First-principles data

Crystal & Symmetry & Functional & Result \\
\hline
Sr$_{6}$Te$_{5}$Se & C2/m, No. 12 & DFT-HSE06 & Te–neighbour distance averaged over the 6 closest atoms 3.334 Å \\
Pb$_{6}$STe$_{5}$ & C2/m, No. 12 & DFT-HSE06 & Te–neighbour distance averaged over the 6 closest atoms 3.245 Å \\
Sc$_{3}$Ag$_{3}$Te$_{4}$Se$_{2}$ & C2/m, No. 12 & DFT-r2SCAN & Te–neighbour distance averaged over the 6 closest atoms 2.976 Å; Se–neighbour distance averaged over the 6 closest atoms 2.839 Å \\
Sr6Se2Te3S & Cm & DFT-HSE06 & Te–neighbour distance averaged over the 6 closest atoms 3.293 Å; S–neighbour distance averaged over the 6 closest atoms 3.129 Å \\